{"formula": "ZrN", "sg": "No. 225", "case": "silicon on a nitrogen site at a coherent twin boundary on (111) passing through the cation plane", "xc": "RPBE on r²SCAN geometries", "remark": "not checked against measurements; the reference site may not be converged", "segregation energy (on the site nearest the fault plane, negative if bound) [eV]": -0.410}
{"formula": "reaction H2* + Cl* → HCl* + H* on Si-terminated TaSi2(10-12) precovered with 9.2 Cl per nm²", "case": "in-plane cell area 1.53 nm²", "xc": "RPBE//rev-vdW-DF2", "remark": "the layer has a lower arrangement that the search missed; the surface itself rearranges; may include a further rebuilding of the surface; the layer is metastable", "energy of the transition state less that on the clean surface, both relative to the gas [eV]": 1.81}
{"formula": "HfSiO₄", "sg": "No. 141", "case": "Ti–vacancy complex (TiHf–VO), charge -1, spin 1/2, about Cs symmetry, nucleus: O with 1 Si at 1.61 Å, 1 Ti at 2.13 Å and 1 Hf at 2.20 Å, 2.13 Å from the atom with the most spin, mean of 2 alike", "xc": "PBEsol on HSE06 geometries", "isotropic ¹⁷O hyperfine coupling a [MHz]": 7.00, "axial ¹⁷O hyperfine coupling b (A∥ = a + 2b) [MHz]": -1.97, "net spin on the atom (in its Voronoi cell) [electrons]": 0.023}
{"formula": "clean Rh(111) surface", "case": "C atom (in C2H6N; bonded to 3 H and N; one of 2 alike) of the adsorbed product of the step SiMe3* → SiMe2* + Me* (earlier: SiMe3(NMe2) dissociates at its bond to NMe2), adsorbed at a surface density of 1.01 × 10¹⁴ per cm²", "xc": "RPBE ΔSCF on r²SCAN+rVV10 geometries", "remark": "not checked against measurements; the product may have lower forms", "core-level C 1s binding-energy shift (relative to C bonded to 3 H and N in gaseous SiMe3(NMe2), after adding the adsorbate-free surface's work function) [eV]": -1.08}
{"formula": "rutile SnO₂", "sg": "No. 136", "case": "Y substituting for Sn (YSn), charge 0, spin 1/2, about Cs symmetry, nucleus: Sn with 6 O at 2.06 to 2.08 Å, 4.74 Å from the atom with the most spin, mean of 2 alike", "xc": "DD-PBE0 on HSE06 geometries", "remark": "the isotropic part lacks core polarization", "isotropic ¹¹⁹Sn hyperfine coupling a [MHz]": 19.0, "axial ¹¹⁹Sn hyperfine coupling b (A∥ = a + 2b) [MHz]": -0.95}
{"formula": "amorphous In-Ga-Zn oxide (In:Ga:Zn = 1:1:4)", "case": "O atom (neighbours Ga at 1.83 Å (which has 4 O), Zn at 1.99 Å (4 O), In at 2.08 Å (3 O); 3.24 Å from the defect) at an O vacancy holding one H (charge 0; as H on metal; the missing O was bonded to 1 Ga and 2 Zn; nearest metals Ga at 1.9 Å, Zn at 2.0 Å, Zn at 2.3 Å, In at 2.8 Å and Zn at 3.5 Å)", "xc": "r2SCAN", "remark": "not checked against measurements; a learned potential made the glass; it may ionize in a larger cell; this form is never the stable one in HSE06", "isotropic ¹⁷O hyperfine coupling [MHz]": -70.2, "principal ¹⁷O hyperfine value (smallest in size) [MHz]": -58.0, "principal ¹⁷O hyperfine value (middle in size) [MHz]": -58.2, "principal ¹⁷O hyperfine value (largest in size) [MHz]": -94.2}
{"formula": "NbSi2", "sg": "P6222", "case": "dissolved Li, rich limits set by the pure elements or spontaneous vacancies, ignoring other compounds", "xc": "PBEsol on r²SCAN geometries", "remark": "not checked against measurements", "equilibrium activation energy of diffusion as an interstitial, from its most stable site (Nb-rich) [eV]": 3.17, "equilibrium activation energy of diffusion as an interstitial, from its most stable site (Si-rich) [eV]": 3.07}
{"formula": "W(CH₃)₆(ads) → W(CH₃)₅(ads) + CH₃(ads) on Si-terminated WSi₂(112) (tetragonal phase) precovered with 14.5×10¹⁴ Si atoms/cm²", "case": "in-plane cell area 1.24 nm²", "xc": "rev-vdW-DF2", "remark": "this method missed its lab check on clean surfaces' barriers; the search may have missed a lower arrangement of the layer", "energy of the transition state relative to the gas-phase reactant [eV]": 0.01}
{"formula": "gas-phase ligand exchange SiH(N(CH₃)₂)3 + Zn(C₂H₅)₂ ⟶ Si(CH₂CH₃)(N(CH₃)₂)3 + ZnH(C₂H₅)", "xc": "PW6B95-D3(BJ)//ωB97X-D3(BJ)", "remark": "not checked against measurements", "activation enthalpy at 298 K (from separated reactants, singlet path) [kJ/mol]": 85.5}
{"formula": "HfO₂ (amorphous, surface OH: 6.7 nm⁻²)", "case": "loss peak (mostly the O-H stretch of weakly hydrogen-bonded OH bonded to two Hf; the higher in wavenumber of 2 such) in the infrared difference spectrum (after less before, reacting groups only, field normal to the surface, 20 cm-1 line width) of the step O-HfCl3* + H2O → O-HfCl2(OH)* + HCl (earlier: HfCl4 binds at O-H and loses Cl as HCl), in-plane cell area of 1.2 nm²", "xc": "r²SCAN+rVV10", "remark": "such values missed their lab check in r2SCAN+rVV10; one small patch, and a learned potential made the glass; the product may have lower forms", "harmonic wavenumber [cm-1]": 3735}
{"formula": "amorphous In-Ga-Zn oxide (In:Ga:Zn = 2:1:1)", "case": "O atom (bonded to 1 In and 2 Zn; to 2 In and 2 Zn without the defect; 2.84 Å from the defect) at an O vacancy with one H 2.2 Å away (charge -1; as H on metal; the missing O was bonded to 1 In and 2 Ga; the metals nearest to the vacant site are Ga at 1.0 Å, Ga at 1.8 Å, In at 2.7 Å, In at 3.0 Å and Zn at 3.4 Å)", "xc": "HSE06 on r²SCAN geometries", "remark": "such values missed their lab check; a learned potential made the glass; metals trap two of the electrons, and in HSE06 such forms are almost never as stable as charge +1", "quadrupole coupling C_Q of ¹⁷O [MHz]": 4.72}
{"formula": "a-GaZnO (Ga:Zn = 2:1)", "case": "Ga atom (neighbours O at 1.84, 1.87 and 1.87 Å; H at 1.56 Å; nearest metal Zn at 3.08 Å; 1.56 Å from the defect) at an O vacancy holding one H (charge +1; as H on metal; the missing O was bonded to 2 Ga and 1 Zn; nearest metals Ga at 1.8 Å, Zn at 2.1 Å, Ga at 2.7 Å, Ga at 3.6 Å and Ga at 3.6 Å)", "xc": "LAK ΔSCF on r²SCAN geometries", "remark": "not checked against measurements; a learned potential made the glass; without the cell's charged background, about 0.2 eV higher per unit of positive charge", "core-level Ga 2p binding-energy shift (relative to its element's mean in the defect-free film) [eV]": -0.17}